Simulation summary

r2SCAN+rVV10 predicts that monoclinic BiO2 (100) with a hexagonal GaN (11-20) overlayer has a work of separation of 1.02 J/m², a shortest distance across of 2.00 Å and an interface dipole of 1.64 eV.

r2SCAN+rVV10 predicts that monoclinic MoO2 (10-1) with an orthorhombic HfSi2 (001) overlayer has a work of separation of 1.96 J/m², a shortest distance across of 1.68 Å and a contact potential of -0.39 eV.

r2SCAN+rVV10 gives orthorhombic Ba2ZnAs2 (010) with an orthorhombic SrCaGe (100) overlayer a work of separation of 0.96 J/m², a shortest distance across of 2.99 Å and an interface dipole of 0.02 eV.

r2SCAN+rVV10 predicts that orthorhombic Y3TaO7 (100) with a monoclinic ZrSe3 (001) overlayer has a work of separation of 0.37 J/m², a shortest distance across of 3.02 Å and an interface dipole of -0.05 eV.

r2SCAN+rVV10 predicts that bilayer Bi2SeS2 (remark: this method failed a lab check: work of separation) has a work of separation of 0.272 J/m².

r2SCAN+rVV10 predicts that P42/nmc HfO2(100) on I23 Bi12SiO20(110) has a work of separation of 1.52 J/m², a shortest distance across of 2.10 Å and an interface dipole of -0.04 eV.

r2SCAN+rVV10 predicts that K (110)/SrO (110) (rock salt structure) (remark: this method failed a lab check: a work of adhesion's change between two substrates) has a work of separation of 0.75 J/m², a work of adhesion (at most twice the metal's surface energy) of 0.26 J/m² and a contact angle of 0 degrees.

r2SCAN+rVV10 gives TiAl (101)/Ga-terminated Ti2GaC (0001) (211 MAX structure) a work of separation of 3.29 J/m², a work of adhesion (at most twice the metal's surface energy) of 3.29 J/m², a contact angle of 53 degrees and a spacing of 2.26 Å.

r2SCAN+rVV10 predicts that In (101)/IrSi (010) (MnP structure) has a work of separation of 2.29 J/m², a work of adhesion (at most twice the metal's surface energy) of 1.03 J/m², a contact angle of 0 degrees and a spacing of 2.09 Å.

r2SCAN+rVV10 predicts that cubic InAs (110) with a cubic Cs2PtCl6 (110) overlayer has a work of separation of 0.22 J/m², a shortest distance across of 2.67 Å and an interface dipole of 0.59 eV.

r2SCAN+rVV10 gives triclinic In4Sn3O12 (001) with a monoclinic TiO (001) overlayer (remark: this method failed a lab check: work of separation) a work of separation of 3.41 J/m².

r2SCAN+rVV10 gives cubic ZrO2 (111) with a hexagonal Sc2O2S (0001) overlayer a work of separation of 2.60 J/m², a shortest distance across of 2.07 Å and an interface dipole of -0.75 eV.

r2SCAN+rVV10 predicts that cubic ZnS (110) with a cubic CaF2 (110) overlayer has a work of separation of 0.79 J/m², a shortest distance across of 2.08 Å and an interface dipole of -2.34 eV.

r2SCAN+rVV10 gives 4H-CdBr2 (0001) [4H polytype] with a cubic LaPb3 (111) overlayer (remark: this method failed a lab check: work of separation) a work of separation of 0.35 J/m².

r2SCAN+rVV10 predicts that rhombohedral Ba3W2O9 (01-12) with a monoclinic As2Se3 (010) overlayer has a work of separation of 0.35 J/m², a shortest distance across of 2.74 Å and an interface dipole of -0.16 eV.

r2SCAN+rVV10 gives P4/mmm PdHg(101) on Pnnm PtO2(110) (remark: this method failed a lab check: work of separation) a work of separation of 1.90 J/m².